First-principles data

* corundum (alumina), Fe interstitial defect, charge 0, spin 1, about S6 symmetry, nucleus: O with 4 Al at 1.85 to 2.05 Å and 1 Fe at 2.13 Å, 2.13 Å from the atom with the most spin, mean of 6 alike: HSE06 principal component of A(¹⁷O) with the smallest absolute value -14.4 MHz, oxygen-17 hyperfine interaction tensor eigenvalue with the middle absolute value -14.8 MHz, largest-magnitude principal value of the ¹⁷O hyperfine tensor -23.9 MHz, core-polarisation term of the isotropic ¹⁷O HFCC 1.07 MHz
* α-quartz silica, complex of Si-site As and a native O interstitial, charge 0, spin 1/2, about C1 symmetry, nucleus: O with 1 Si at 1.61 Å and 1 As at 1.75 Å, 2.4 Å from the atom with the most spin: HSE06 principal component of A(¹⁷O) with the smallest absolute value 1.34 MHz, oxygen-17 hyperfine interaction tensor eigenvalue with the middle absolute value 2.05 MHz, largest-magnitude principal value of the ¹⁷O hyperfine tensor -18.4 MHz, core-polarisation term of the isotropic ¹⁷O HFCC 4.72 MHz